With RPBE//rev-vdW-DF2, we obtain for MoO2 adsorbed on Mo(111) (remark: the same calculation in rev-vdW-DF2 missed its lab check) an E$_{ad}$ (negative = bound) of -5.93 eV and a formation energy w.r.t. Mo(s) + H$_{2}$O(g) + H$_{2}$(g) of -2.35 eV. With LDA on r2SCAN+rVV10 geometries, we obtain for a free-standing (101) film of 5 cation layers cut from tetragonal (P42/nmc) HfO2 (indexed on a 3.6 × 3.6 × 5.2 Å cell, with 1 × (O replaced by 2 F) on each face per 45 Å² cell) (remark: not checked against measurements) a total energy of the corresponding bulk phase relative to the bulk m-phase (P21/c) of 114.6 meV per cation. Calculations on W on an outer site of N in free-standing monolayer WSi2N4 with HSE06 (remark: not checked against measurements) yield a formation energy when neutral (from bcc W and N2 gas) of 8.71 eV. With r2SCAN+rVV10//rev-vdW-DF2, we obtain for the reaction CO* → C* + O* on Rh(111) precovered with 4.0 CHC per nm² (1.01 nm² cell) (remark: the same calculation in rev-vdW-DF2 missed its lab check on clean surfaces' barriers; the surface itself rearranges; the layer rearranges into a lower form than its reference; the barrier may be too high, as the path starts above the reactants' lowest state; the layer rearranges into a higher form than its reference, and a lower one may exist; the slab's lower magnetic state isn't used) an activation barrier for the back reaction starting from separately adsorbed products of 1.99 eV. With ωB97M-V//ωB97X-D3(BJ), we obtain for gaseous SiF3O⁺ (cation of: trifluorosiloxy radical) a spin multiplicity of the ground state of 3. With r2SCAN+rVV10//rev-vdW-DF2, we obtain for the H$_{2}$/Ru(0001) adsorption system (remark: the same calculation in rev-vdW-DF2 missed its lab check on binding energies) an adsorption free energy in the harmonic approximation at 200 °C and 10 Pa of 0.24 eV, an adsorption free energy in the harmonic approximation at 300 °C and 10 Pa of 0.43 eV and an adsorption free energy in the harmonic approximation at 400 °C and 10 Pa of 0.62 eV. Calculations on the gas-phase dissociative electron attachment e⁻ + AlMe2(vinyl) → AlMe(vinyl) + CH3⁻ with ωB97M-V//ωB97X-D3(BJ) (remark: not checked against measurements) yield a 0 K thermochemical threshold energy of 3.61 eV. With transition-state theory on CCSD(T)//PBE0-D3(BJ), we obtain for the gas-phase reaction Sc(OEt)3 + H2O → Sc(OH)(OEt)2 + EtOH (remark: not checked against measurements; the saddle lies below the separated products; the reactants first form a complex; the barrier from the reactants' complex may be much higher) a log10 k$_{eff}$ (s⁻¹) per molecule at 100 Pa co-reactant pressure and 400 °C of 6.8.